Calculated properties

| Compound | Functional | Remark | BDE at 0 K [eV] |
|---|---|---|---|
| the gas-phase dissociation GeCl2(SMe2) → GeCl(SMe2) + Cl | CCSD(T)//ωB97X-D3(BJ) | not checked against measurements | 4.00 |